Within r²SCAN+rVV10, RbPrSe4 (C2) is found to have a highest zone-centre vibrational wavenumber excluding the longitudinal-optical (LO) shift of 222 cm⁻¹, a wavenumber of the most intense Raman band of 222 cm⁻¹, a dS/dΩ of the strongest Raman line with ω > 50 cm⁻¹ of 400852 10⁻⁹ per cm and steradian, an area of the dominant Raman line normalised to that of the whole spectrum of 66 % and a total Raman efficiency S_tot for shifts above 50 cm⁻¹ without LO lines of 611670 10⁻⁹ per cm and steradian. Within r²SCAN+rVV10, a Cl2F3LiMoO(-112) slab (P-1, no. 2) is found to have a surface energy γ of 0.2 J/m². Ac4CIIrSe (P3m1, no. 156) (wavelength: 633, thickness: 10) was studied in r²SCAN, for the best-conducting or the mean polarisation (remark: above a zero of ε1 at 0.52 eV that is too damped to count), where its lowest plasmon energy (best-conducting or mean polarization) equals 11.85 eV. a MoNb(110) slab (Pm-3m, no. 221) was studied in r²SCAN, where its work function Φ equals 4.5 eV.